Simulation summary

AlGaAg$_{2}$O$_{4}$ [P$\bar{3}$m1] by DFT (r2SCAN) => Frohlich binding (electron) 56 meV
wurtz-stannite CZSiS by DFT (r2SCAN) => Frohlich binding (hole) 28 meV, Frohlich binding (electron) 14 meV
orthorhombic dibarium silicate by DFT (r2SCAN) => Frohlich binding (hole) 420 meV, Frohlich binding (electron) 162 meV
dreyerite (bismuth vanadium tetraoxide) by DFT (r2SCAN) => Frohlich binding (hole) 138 meV, Frohlich binding (electron) 220 meV